Computed values

| crystal | case | method | remark | E_seg vs. substitutional solute in bulk NiSi2 (E_seg < 0: segregation favored) [eV] |
|---|---|---|---|---|
| Cu replacing Ni at the Σ5 (210) symmetric tilt boundary about [001] in fluorite-structured NiSi2 | segregation site: most open Ni, boundary area per solute atom = 1.30 nm² | r²SCAN | not checked against measurements | -0.81 |